amorphous In-Ga-O with In:Ga = 1:2, random O atom, defect-free by LAK with a full core hole on r²SCAN geometries (remark: such values missed their lab check; a learned potential made the glass) => scatter (1σ) of the centroid of the O K-edge absorption (over 64 sites) 0.33 eV, centroid of the O K-edge absorption (over 528 to 548 eV, with 1 eV broadening, calibrated to ZnO's measured peak, mean over the 12 sites where it's bonded to 3 Ga) 538.88 eV, centroid of the O K-edge absorption (over 528 to 548 eV, with 1 eV broadening, calibrated to ZnO's measured peak, mean over the 16 sites where it's bonded to 2 In and 1 Ga) 538.44 eV, centroid of the O K-edge absorption (over 528 to 548 eV, with 1 eV broadening, calibrated to ZnO's measured peak, mean over the 8 sites where it's bonded to 2 In and 2 Ga) 538.53 eV, centroid of the O K-edge absorption (over 528 to 548 eV, with 1 eV broadening, calibrated to ZnO's measured peak, mean over the 4 sites where it's bonded to 3 In and 1 Ga) 538.56 eV, centroid of the O K-edge absorption (over 528 to 548 eV, with 1 eV broadening, calibrated to ZnO's measured peak, mean over the 21 sites where it's bonded to 1 In and 2 Ga) 538.74 eV
amorphous multicomponent oxide with In, Ga and Zn cations in a mole ratio of 1:3:6, hydroxyl's O at interstitial H (charge +1) by LAK with a full core hole on r²SCAN geometries (remark: such values missed their lab check; a learned potential made the glass; some sites aren't minima in HSE06; some sites include a lasting rearrangement of the glass) => scatter (1σ) of the centroid of the O K-edge absorption (over 31 sites) 0.27 eV, centroid of the O K-edge absorption (over 528 to 548 eV, with 1 eV broadening, calibrated to ZnO's measured peak, mean over the 7 sites where it's bonded to 1 Ga and 1 Zn) 539.54 eV, centroid of the O K-edge absorption (over 528 to 548 eV, with 1 eV broadening, calibrated to ZnO's measured peak, mean over the 3 sites where it's bonded to 1 Ga and 2 Zn) 539.56 eV, centroid of the O K-edge absorption (over 528 to 548 eV, with 1 eV broadening, calibrated to ZnO's measured peak, mean over the 3 sites where it's bonded to 1 In and 1 Zn) 539.24 eV, centroid of the O K-edge absorption (over 528 to 548 eV, with 1 eV broadening, calibrated to ZnO's measured peak, mean over the 6 sites where it's bonded to 1 In and 2 Zn) 539.39 eV, centroid of the O K-edge absorption (over 528 to 548 eV, with 1 eV broadening, calibrated to ZnO's measured peak, mean over the 8 sites where it's bonded to 3 Zn) 539.52 eV